Computed values

Compound  Space group  Functional  Energy separation ΔE to the next valence band [eV]
SrSnSi₃O₉  P6̄c2, No. 188  r2SCAN meta-GGA  0.13
CsGaZrBr₆  P3̄1c, No. 163  r2SCAN+rVV10  0.00
CsV2SbO8  P-3  r2SCAN meta-GGA  0.00
ordered Ba₀.₂₅Ca₀.₇₅F₂  Pm3̄m, No. 221  r2SCAN meta-GGA  0.32
Rb₂SnI₃Br  Immm, No. 71  r2SCAN+rVV10  1.75
LaBiS3  P21/c  r2SCAN+rVV10  0.01
C₂₂H₂₄N₂O₆S  P1, No. 1  r2SCAN+rVV10  0.11
Rb2KCuO2  Pnnm  r2SCAN meta-GGA  0.00
C6H8IN3O2  P-1  r2SCAN+rVV10  0.03
Sr₆N₂Te₃  I4/mmm, No. 139  r2SCAN+rVV10  0.00
C₁₆H₂₀F₁₂O₄  P1̄, No. 2  r2SCAN+rVV10  0.01
K₂Hg(SeO₃)₂  R3̄m, No. 166  r2SCAN meta-GGA  0.00
Cu₂S  Pn3̄m, No. 224  r2SCAN meta-GGA  0.00
Ca₂Sn₃O₈  P6₃mc, No. 186  r2SCAN meta-GGA  0.00
ordered Cs₁.₅K₀.₅ZnSn  Pm, No. 6  r2SCAN meta-GGA  0.54
La₃Cu₃Bi₄  I4̄3d, No. 220  r2SCAN+rVV10  0.00